First-principles data

With r2SCAN+D3(BJ), we obtain for monoclinic CaGaH5 (P2_1, No. 4) ((001) biaxial strain, ε = +3%) a strain energy Es of 4.643 meV/atom and an average in-plane stress (σxx + σyy)/2 (tensile > 0) of 2.301 GPa.
Calculations on tetragonal lead(IV) sulfide (I4/mcm, No. 140) (under uniaxial strain of +2.4% in the [100] direction) with r²SCAN yield a strain energy Es of 1.537 meV/atom and a stress along the uniaxial loading direction (positive for tension) of 0.870 GPa.
Calculations on trigonal silicon phosphide (P-3m1, No. 164) ((0001) biaxial strain, ε = +0.5%) with r2SCAN+D3(BJ) yield a strain energy Es of 0.654 meV/atom and an average in-plane stress (σxx + σyy)/2 (tensile > 0) of 1.045 GPa.
Calculations on zinc-blende CdSe (F-43m) (+2.4% biaxial strain in the (110) plane, other dimensions held) with r²SCAN yield a strain energy Es of 10.52 meV/atom and an average in-plane stress (σxx + σyy)/2 (tensile > 0) of 2.546 GPa.
Calculations on monoclinic tellurium disulfide (C2, No. 5) ((100) biaxial strain, ε = +2.4%) with r2SCAN+D3(BJ) yield a strain energy Es of 4.757 meV/atom and an average in-plane stress (σxx + σyy)/2 (tensile > 0) of 1.199 GPa.
With r2SCAN+D3(BJ), we obtain for monoclinic magnesium metastannate (P2_1/m, No. 11) ((001) biaxial strain, ε = +1.5%) a strain energy Es of 2.634 meV/atom and an average in-plane stress (σxx + σyy)/2 (tensile > 0) of 2.052 GPa.
Calculations on BaSe2S (P-421m) (-1% uniaxial strain along [100]) with r²SCAN yield a strain energy Es of 0.275 meV/atom and a stress along the uniaxial loading direction (positive for tension) of -0.318 GPa.
Calculations on tetragonal Ga2Se2Te (I4_1md, No. 109) (-3% strain along [001], no Poisson relaxation) with PET-OMAD-S (machine-learned potential) yield a strain energy Es of 2.717 meV/atom and a stress along the uniaxial loading direction (positive for tension) of -1.071 GPa.